Calculations on LuNbS4 [I41/a] with DFT-PBEsol yield a highest Γ-point phonon frequency of the simulation cell of 410.9 cm⁻¹.

Calculations on monoclinic HfZrTiSe4S2 [Cm] with r2SCAN+D3(BJ) yield a highest Γ-point phonon frequency of the simulation cell of 327.4 cm⁻¹.

Calculations on cubic intermetallic ZrNbGa4 [F-43m] with DFT-PBEsol yield a highest Γ-point phonon frequency of the simulation cell of 323.5 cm⁻¹, a VRH Poisson's ratio of 0.273, a v_L (polycrystal) of 5.395 km/s, a shear sound speed (polycrystalline) of 3.014 km/s and a Debye temperature derived from elastic moduli of 397.3 K.

With PET-MAD-S 1.6 (machine-learned potential), we obtain for tetragonal TiTaGe2As2 [P4mm] a highest Γ-point phonon frequency of the simulation cell of 286.5 cm⁻¹.

Calculations on tetragonal LaRu2SiGeN [I4mm] with PET-OMat-S (machine-learned potential) yield a highest Γ-point phonon frequency of the simulation cell of 880.1 cm⁻¹.

With DFT-HSE06, we obtain for tetragonal intermetallic Ti2Pt2InBi [I-42d] a highest Γ-point phonon frequency of the simulation cell of 256.0 cm⁻¹.

With DFT-HSE06, we obtain for cubic ordered Ba0.5Sr0.5TiO3 [Fm-3m] a highest Γ-point phonon frequency of the simulation cell of 812.0 cm⁻¹.

Calculations on tetragonal calcium beryllium nitride Ca2BeN2 [I4/mmm] with DFT-PBEsol yield a highest Γ-point phonon frequency of the simulation cell of 1208 cm⁻¹.

Calculations on Na4H2O2BrCl [Pm] with DFT-r2SCAN yield a highest Γ-point phonon frequency of the simulation cell of 3772 cm⁻¹ and a mixing enthalpy with respect to P21/m Na2HOCl and P21/m Na2HOBr of 3.329 meV/atom.

With DFT-r2SCAN, we obtain for Ti3Fe3Ir3InGa2 [Imm2] a highest Γ-point phonon frequency of the simulation cell of 310.1 cm⁻¹ and a mixing enthalpy with respect to F-43m TiFeIrGa and F-43m TiFeIrIn of 10.30 meV/atom.

Calculations on monoclinic K3AlGa2Sb3H3 [Cm] with DFT-r2SCAN yield a highest Γ-point phonon frequency of the simulation cell of 1601 cm⁻¹ and a mixing enthalpy with respect to R3m KAlSbH and R3m KGaSbH of 1.625 meV/atom.

Calculations on rhombohedral gold chromium sulfide AuCrS2 [R-3m] (-1% biaxial strain parallel to (10-10)) with DFT-r2SCAN yield a highest Γ-point phonon frequency of the simulation cell of 438.5 cm⁻¹, a highest spin moment of any atom of 2.857 Bohr magnetons, a strain energy of 2.874 meV/atom and a direction-averaged in-plane stress σ_ip (positive for tension) of -2.409 GPa.

Calculations on monoclinic AgAlSiTe2Se2 [C2] with r2SCAN+D4 yield a highest Γ-point phonon frequency of the simulation cell of 390.5 cm⁻¹.

With DFT-HSE06, we obtain for CdZn5STe3Se2 [Cm] a highest Γ-point phonon frequency of the simulation cell of 295.6 cm⁻¹ and a mixing enthalpy with respect to Cm CdZn5SSe5 and Cm CdZn5STe5 of 14.31 meV/atom.

Calculations on GeTiO3 [P21/m] with r2SCAN+rVV10 yield a highest Γ-point phonon frequency of the simulation cell of 815.6 cm⁻¹.

With CHGNet 0.3.0 (machine-learned potential), we obtain for tetragonal silver zinc tin sulfide [I-42m] a highest Γ-point phonon frequency of the simulation cell of 298.6 cm⁻¹.

Calculations on triclinic Ca3At2I4 [P-1] with HSE06+D3 yield a highest Γ-point phonon frequency of the simulation cell of 200.5 cm⁻¹ and a mixing enthalpy with respect to P-3m1 CaAt2 and P-3m1 CaI2 of 0.888 meV/atom.

Calculations on monoclinic intermetallic Cu4Ag [C2/m] with PET-OMat-S (machine-learned potential) yield a highest Γ-point phonon frequency of the simulation cell of 231.5 cm⁻¹.

Calculations on Zr4AuGa [I422] with MACE-MPA-0 (machine-learned potential) yield a highest Γ-point phonon frequency of the simulation cell of 158.0 cm⁻¹.

With DFT-HSE06, we obtain for rhombohedral CdInPSe [R3m] a highest Γ-point phonon frequency of the simulation cell of 338.9 cm⁻¹.

With DFT-HSE06, we obtain for monoclinic ordered Lu2Te2.5S0.5 [Pm] a highest Γ-point phonon frequency of the simulation cell of 255.8 cm⁻¹ and a mixing enthalpy with respect to P21/m Lu2Te3 and P21/m Lu2S3 of 6.402 meV/atom.

Calculations on cubic intermetallic Sr2Ru [Fm-3m] with BLYP yield a highest Γ-point phonon frequency of the simulation cell of 145.2 cm⁻¹.

With DFT-r2SCAN, we obtain for rhombohedral francium potassium bromide FrKBr2 [R-3m] a highest Γ-point phonon frequency of the simulation cell of 116.7 cm⁻¹.

With DFT-PBEsol, we obtain for rhombohedral K2BaMoWO8 [R3m] a highest Γ-point phonon frequency of the simulation cell of 935.3 cm⁻¹.